Computed values

When Ga1 Rh1 Zn1 (Fdd2, #43) is calculated with GGA-PBE, the ΔEf is -0.47 eV atom⁻¹.

We ran PET-MAD corrected by r2SCAN+rVV10, by classical dynamics on sodium yttrium chloride (R-3, #148) (element: Na, temperature: 600, vacancies: 2) and found that its log₁₀ of the sodium self-diffusion coefficient (or its upper limit) from molecular dynamics with a DFT-corrected interatomic potential at 600 K with 2% of Na sites vacant is -6.64 cm²/s and its log₁₀ σ_Na (ionic, 600 K, 2% of Na sites vacant, value or upper limit) is -2.04 log₁₀ of S/cm.

When PbFCl-type bismuth oxybromide is calculated with HSE06+D3, the theoretical Eg is 3.01 eV. Measurements on it find a band gap of 2.8 eV.

We ran r2SCAN+rVV10, against HSE06's band edges on interstitial H in CsCu2NbTe4 (Pma2) and found that its donor ionization energy is 1.08 eV, its acceptor level above the VBM is 1.04 eV and its trap depth of the deepest defect level, relative to the nearest band edge is 0.59 eV.